DFT results

When Sn4SeS3C4N4F4 (Pm) is calculated with rev-vdW-DF2, the energy of mixing from SnSCNF and SnSeCNF in the Pnma structure is 0.129 meV/atom.
When Sn2SeSC2N2F2 (Pmn21) is calculated with optPBE-vdW, the energy of mixing from SnSCNF and SnSeCNF in the Pnma structure is 0.389 meV/atom.